Calculated properties

DFT (PBEsol) predicts that RuCo2CuAl4 (No. 139) (+1.5% (001) biaxial strain) has a volume of 12.3 Å³/atom.
MACE-MPA-0 (machine-learned potential) gives CrCo3 (Pm-3m) a volume of 11.0 Å³/atom.
DFT (PBEsol) gives MgY2Ni4Si3 (P-4m2) a volume of 15.1 Å³/atom.
r2SCAN meta-GGA predicts that LaAgAsF (No. 129) has a volume of 19.1 Å³/atom.